Simulation summary

formula	case	theory	remark	result
combined attack of HF(aq) and H₃O⁺(aq) that cleaves the Si–N bond in silicon nitride modeled as the cluster Si(NHSiH₃)₂F-NHSiH₃	3 further explicit waters, etchant at 1 mol/L, its parts already together, associative path	r2SCAN-D4/SMD//B3LYP-D4	this method missed its lab check; in ωB97M-V/SMD it lies below a neighboring minimum, so is no barrier from that side	free energy of the hydrogen-transfer transition state TS2 with respect to the isolated reactants at 25 °C -17.5 kJ mol⁻¹
breaking of the Si-O bond of Si(OH)₃-OH with HF as the aqueous etchant	4 further explicit waters, etchant at 1 mol/L, associative path	PBE0-D3(BJ)/SMD//B3LYP-D4	this method missed its lab check; in ωB97M-V/SMD it lies below a neighboring minimum, so is no barrier from that side	free energy of the hydrogen-transfer transition state TS2 with respect to the isolated reactants at 25 °C 25.7 kJ mol⁻¹
Si(OH)₃–OSi(OH)₂F + H2O (aqueous Si–O cleavage, SiO₂ cluster model)	3 further explicit waters, in pure water, associative path	r2SCAN-D4/SMD//B3LYP-D4	this method missed its lab check; in ωB97M-V/SMD it lies below a neighboring minimum, so is no barrier from that side	free energy of the hydrogen-transfer transition state TS2 with respect to the isolated reactants at 25 °C 58.6 kJ mol⁻¹; Gibbs energy of the third activated complex (breaking of the Si-O bond and transfer of H) minus that of the separated reactants at 25 °C 59.3 kJ mol⁻¹
the aqueous cleavage of the Ge-Si bond of GeH2F-SiH3 (a cluster model of SiGe) by OH⁻	3 further explicit waters, etchant at 1 mol/L, associative path	ωB97M-V/SMD//B3LYP-D4	this method missed its lab check; no saddle was found, so a constrained structure stands in for it	Gibbs free energy of TS2 (Ge–Si bond cleavage) relative to the separated reactants at 25 °C 83.1 kJ mol⁻¹; G(TS3, Ge-O forming) − G(separated reactants) at 25 °C 79.3 kJ mol⁻¹
the aqueous cleavage of the Ti-N bond of Ti(OH)3-NHTi(OH)3 (a cluster model of the oxidised surface of a nitride of Ti) by H3PO4	3 further explicit waters, etchant at 1 mol/L, a path on which the metal first binds the new group	r2SCAN-D4/SMD//B3LYP-D4	this method missed its lab check; no saddle was found, so a constrained structure stands in for it; includes the metal's uptake of water; the metal may hold too few waters; forms with a further bridge, which can be much lower, were left out	Gibbs free energy of TS2 (Ti–N bond cleavage with H transfer) relative to the separated reactants at 25 °C -34.0 kJ mol⁻¹
aq. Br₂ oxidation of Ga(OH)₂(H₂O)-SbH₂ (Ga-Sb bond, GaSb cluster model)	3 further explicit waters, etchant at 1 mol/L, multistep oxidation	ωB97M-V/C-PCM//B3LYP-D4	this method missed its lab check; no saddle was found, so a constrained structure stands in for it; includes the metal's uptake of water; the metal may hold too few waters	G(TS2) − ΣG(isolated reactants) for the Sb–Br bond-forming step at 25 °C -149.9 kJ mol⁻¹
cleavage of the In–P bond by HF in water for the InCl₂(H₂O)-PH₂ cluster model of InP	3 further explicit waters, etchant at 1 mol/L, a path on which the metal first binds the new group	LC-ωPBE-D3(BJ)/SMD//B3LYP-D4	this method missed its lab check; no saddle was found, so a constrained structure stands in for it; includes the metal's uptake of water; the metal may hold too few waters	G(TS2) − ΣG(isolated reactants) for the In–F bond-forming step at 25 °C 35.4 kJ mol⁻¹
the aqueous cleavage of the Si-N bond of Si(OH)3-NHSiH3 (a cluster model of silicon nitride) by water	4 further explicit waters, in pure water, associative path	ωB97M-V/C-PCM//B3LYP-D4	this method missed its lab check; in ωB97M-V/SMD it lies below a neighboring minimum, so is no barrier from that side	free energy of the hydrogen-transfer transition state TS2 with respect to the isolated reactants at 25 °C 88.9 kJ mol⁻¹; Gibbs free energy change at 25 °C from the separated reactants to the third transition state (2 H transfers) 84.4 kJ mol⁻¹
H₂O₂-mediated Zr–O bond scission in the ZrO₂ model cluster Zr(OH)F₂-OZr(OH)₃ in water without cleavage of the etchant's O–O bond	3 further explicit waters, etchant at 1 mol/L, a path on which the metal first binds the new group	LC-ωPBE-D3(BJ)/SMD//B3LYP-D4	this method missed its lab check; in ωB97M-V/SMD it lies below a neighboring minimum, so is no barrier from that side; includes the metal's uptake of water; the metal may hold too few waters; forms with a further bridge, which can be much lower, were left out	free energy of the hydrogen-transfer transition state TS2 with respect to the isolated reactants at 25 °C -88.5 kJ mol⁻¹
aqueous wet-etch step in which water breaks the Si-F bond of the post-halogen-etch silicon model cluster Si(SiH₃)₃-F	6 further explicit waters, in pure water, associative path	r2SCAN-D4/SMD//B3LYP-D4	this method missed its lab check; no saddle was found, so a constrained structure stands in for it	Gibbs free energy of TS2 (Si–F bond cleavage) relative to the separated reactants at 25 °C 47.4 kJ mol⁻¹
aq. H₂O₂ oxidation of In(OH)₂(H₂O)-SbH₂ (In-Sb bond, InSb cluster model)	3 further explicit waters, etchant at 1 mol/L, multistep oxidation	ωB97M-V/C-PCM//B3LYP-D4	this method missed its lab check; probably too high, as this functional overestimates saddles with a long O-O bond; includes the metal's uptake of water; the metal may hold too few waters	Gibbs energy at 25 °C of the 2nd TS (forming bond Sb–O, breaking bonds In–Sb and O–O, one hydrogen transfer) minus that of the separated reactants 81.8 kJ mol⁻¹
acid hydrolysis of the Si–N bond in the silicon nitride cluster model Si(NHSiH₃)₂F-NHSiH₃ by H₃O⁺ in aqueous solution	3 further explicit waters, etchant at 1 mol/L, associative path	LC-ωPBE-D3(BJ)/SMD//B3LYP-D4	this method missed its lab check; in ωB97M-V/SMD it lies below a neighboring minimum, so is no barrier from that side	free energy of the hydrogen-transfer transition state TS2 with respect to the isolated reactants at 25 °C 32.4 kJ mol⁻¹; Gibbs energy ΔG of transition state 3 (hydrogen transfer step) with respect to infinitely separated reactants at 25 °C 26.9 kJ mol⁻¹
wet-etch hydrolysis of the Si-N bond in the nitride cluster model Si(NH₂)₃-N(SiH₃)₂ of silicon nitride by water with acetic acid help	3 further explicit waters, etchant at 1 mol/L, associative path	LC-ωPBE-D3(BJ)/SMD//B3LYP-D4	this method missed its lab check; in ωB97M-V/SMD it lies below a neighboring minimum, so is no barrier from that side	free energy of the hydrogen-transfer transition state TS2 with respect to the isolated reactants at 25 °C -12.0 kJ mol⁻¹
Ti-N scission by HF at an oxidized Ti nitride surface (aqueous, cluster model Ti(OH)₃-NHTi(OH)₃)	3 further explicit waters, etchant at 1 mol/L, a path on which the metal first binds the new group	ωB97M-V/SMD//B3LYP-D4	this method missed its lab check; no saddle was found, so a constrained structure stands in for it; includes the metal's uptake of water; the metal may hold too few waters; forms with a further bridge, which can be much lower, were left out	Gibbs free energy of TS2 (Ti–N bond cleavage) relative to the separated reactants at 25 °C -45.5 kJ mol⁻¹
Y–O bond cleavage in Y(OH)F(H₂O)-OY(OH)₂(H₂O) (a cluster model of Y₂O₃) by F⁻ in aqueous solution	3 further explicit waters, etchant at 1 mol/L, a path on which the metal first binds the new group	LC-ωPBE-D3(BJ)/SMD//B3LYP-D4	this method missed its lab check; in ωB97M-V/SMD it lies below a neighboring minimum, so is no barrier from that side; includes the metal's uptake of water; the metal may hold too few waters; forms with a further bridge, which can be much lower, were left out	Gibbs free energy of TS2 (Y–O bond cleavage with H transfer) relative to the separated reactants at 25 °C -45.4 kJ mol⁻¹
the aqueous cleavage of the Si-O bond of Si(CH3)F2-OSiH3 (a cluster model of a low-k organosilicate) by HF2⁻	3 further explicit waters, etchant at 1 mol/L, associative path	ωB97M-V/C-PCM//B3LYP-D4	this method missed its lab check; the vibrations don't confirm a saddle	free energy of the hydrogen-transfer transition state TS2 with respect to the isolated reactants at 25 °C 43.9 kJ mol⁻¹; ΔG(TS3, Si–O cleavage) vs. separated reactants at 25 °C 57.4 kJ mol⁻¹
aq. Cl₂ oxidation of In(OH)₂(H₂O)-AsH₂ (In-As bond, InAs cluster model)	3 further explicit waters, etchant at 1 mol/L, multistep oxidation	ωB97M-V/SMD//B3LYP-D4	this method missed its lab check; no saddle was found, so a constrained structure stands in for it; includes the metal's uptake of water; the metal may hold too few waters	G(TS2) − ΣG(isolated reactants) for the As–O bond-forming step at 25 °C -253.0 kJ mol⁻¹; ΔG(TS3, In–As cleavage) vs. separated reactants at 25 °C -252.2 kJ mol⁻¹
aqueous cleavage of the Si-O bond of Si(OSi(OH)3)2F-OSi(OH)3 (a cluster model of SiO2) by OH⁻	3 further explicit waters, etchant at 1 mol/L, associative path	r2SCAN-D4/SMD//B3LYP-D4	this method missed its lab check; in ωB97M-V/SMD it lies below a neighboring minimum, so is no barrier from that side	free energy of the hydrogen-transfer transition state TS2 with respect to the isolated reactants at 25 °C -8.7 kJ mol⁻¹
the aqueous cleavage of the Si-O bond of SiH(SiH3)2-OH (a cluster model of silicon) by F⁻	3 further explicit waters, etchant at 1 mol/L, associative path	LC-ωPBE-D3(BJ)/SMD//B3LYP-D4	this method missed its lab check; in ωB97M-V/SMD it lies below a neighboring minimum, so is no barrier from that side	ΔG‡ of TS2 (Si–O scission with 2 H transfers, 25 °C) measured from the separated reactants 86.8 kJ mol⁻¹